Substitutional Ni on the Al site (Ni(Al)) in Mo3Al (No. 223) was studied in r2SCAN meta-GGA, where its partial charge on nickel from Bader analysis equals -0.57 e, its Ni site moment, m(Ni) equals 0 μ_B, its trace of the relaxation volume tensor equals -2.9 Å³ and its shortest nickel-molybdenum distance equals 2.73 Å.
Ni_i in amorphous Nb2O5 (total charge +2, sample mean over the set of cells) was studied in r2SCAN meta-GGA (remark: a learned potential made the glass), where its Q_Bader(Ni) at the initial minimum of the migration path equals 1.33 e, its M_tot at the migration IS equals 2 μ_B, its d_min(Ni–X), X = any atom, migration initial state equals 1.92 Å and its initial-state strain energy of the glass matrix for migration equals 1.90 eV.
Within r2SCAN on r2SCAN+rVV10 geometries, a surface Ni atom (bonded to H and 5 Si, and to Si of the adsorbate; 0.2 Å above the adsorbate-free surface's top heavy atom) beside intact adsorbed SiH2(NEt2)2 on clean NiSi(010) (Pnma setting, b the shortest axis) (areal coverage of 0.44 per square nanometer) (remark: the thin slab distorts; the surface is metastable, as it has a lower form) is found to have a Bader effective charge of nickel in the ground state of -0.17 e and a Ni Bader charge (core-hole state, incl. hole charge) of 0.14 e.
Ni_i in amorphous Y2O3 (total charge +1, sample mean over the set of cells) was studied in r2SCAN meta-GGA (remark: a learned potential made the glass), where its Bader charge of Ni at the transition state of migration equals 0.60 e, its net spin moment at the transition state of migration equals 1 μ_B, its NN distance of Ni (migration transition state, TS) equals 1.83 Å and its distortion energy of the amorphous matrix at the saddle point for migration equals 0.07 eV.
Substitutional Ni on the Si site (Ni(Si)) in rhodium monosilicide (No. 62) was studied in r2SCAN meta-GGA, where its partial charge on nickel from Bader analysis equals 0.18 e, its Ni site moment, m(Ni) equals 1.10 μ_B, its trace of the relaxation volume tensor equals 0.2 Å³, its shortest nickel-silicon distance equals 2.49 Å and its shortest nickel-rhodium distance equals 2.51 Å.
Within r2SCAN meta-GGA, Ni_i in amorphous Si4O5N2 (net charge +2, mean of per-cell minimum-energy sites) (remark: a learned potential made the glass) is found to have an atoms-in-molecules (AIM) charge on Ni of 1.09 e and a total magnetization of 2 μ_B.
Ni_i in amorphous As2Se3 (total charge +1, sample mean over the set of cells) was studied in r2SCAN meta-GGA (remark: a learned potential made the glass), where its Bader charge of Ni at the transition state of migration equals 0.43 e, its net spin moment at the transition state of migration equals 1 μ_B, its NN distance of Ni (migration transition state, TS) equals 2.29 Å and its distortion energy of the amorphous matrix at the saddle point for migration equals 1.29 eV.
Within r2SCAN meta-GGA, interstitial Ni diffusion in trimolybdenum silicide (No. 223) is found to have a Bader atomic charge of nickel in the transition-state configuration of -1.12 e, a magnetic moment of Ni at the transition state of 0 μ_B, a transition-state relaxation volume of 17.7 Å³, a minimum Ni-Si distance at the transition state of 1.96 Å and a minimum Ni-Mo distance at the transition state of 2.16 Å.